crystal & system & theory & remark & result \\
\hline
gadolinium-doped HfO2 in the polar Pca2_1 phase, Gd on 6.25% of cation sites with compensating V_O on 1.56% of O sites & (001) epitaxial film, biaxial strain of -3%, alloy modelled by one Hf30Gd2O63 SQS, spatially uniform switching where the spacer layers turn polar and the polar layers turn into spacers & DFT (LDA) & not checked against measurements & switching barrier 61.7 meV per formula unit; energy of the reversed state relative to the start, with the dopants left in place 28.7 meV per formula unit; spontaneous polarization (half the charge switched along c) 59.5 μC/cm² \\
polar orthorhombic (Pca21) HfO2 with Tm on 12.5% of the cation sites and compensating vacancies on 3.12% of the O sites & stress-free, one quasi-random Hf28Tm4O62 cell, lowest unconstrained path found for polarization reversal in 32 formula units & DFT-r2SCAN & not checked against measurements & switching barrier 35.3 meV per formula unit \\